{"compound": "monoclinic ZrO2", "space_group": "P21/c", "system": "Mg on Zr's site next to Ta on Zr's site, charge -2, spin 1/2, about C1 symmetry, nucleus: Ta with 7 O at 2.00 to 2.25 Å, part of the defect and with the most spin", "method": "HSE06 hybrid DFT", "remark": "transition-metal guests' couplings missed their lab check; much of the isotropic part may be the PAW potential's error; the PAW potential made test molecules' isotropic parts too large; the orbital term is left out, and may be large; the isotropic part lacks core polarization; in a test radical the isotropic part was over 25% off the all-electron value", "isotropic ¹⁸¹Ta hyperfine coupling a [MHz]": -423}
{"compound": "monoclinic HfO2", "space_group": "P21/c", "system": "Ta on Hf's site next to interstitial N, charge +1, spin 1/2, about C1 symmetry, nucleus: Ta with 7 O at 2.00 to 2.27 Å and 1 N at 2.10 Å, part of the defect, 2.1 Å from the atom with the most spin", "method": "PBEsol on HSE06 geometries", "remark": "transition-metal guests' couplings missed their lab check; this charge is never the stable one; the PAW potential made test molecules' isotropic parts too large; the isotropic part lacks core polarization", "isotropic ¹⁸¹Ta hyperfine coupling a [MHz]": -33.7}
{"compound": "zinc-blende SiGe", "space_group": "F-43m", "system": "Ta on Si's site, an ordered alloy, charge 0, spin 1/2, about D2d symmetry, nucleus: Ta with 4 Ge at 2.53 Å, part of the defect and with the most spin", "method": "HSE06 hybrid DFT", "remark": "transition-metal guests' couplings missed their lab check; much of the isotropic part may be the PAW potential's error; the PAW potential made test molecules' isotropic parts too large; the orbital term is left out, and may be large; the isotropic part lacks core polarization; in a test radical the isotropic part was over 25% off the all-electron value", "isotropic ¹⁸¹Ta hyperfine coupling a [MHz]": -113}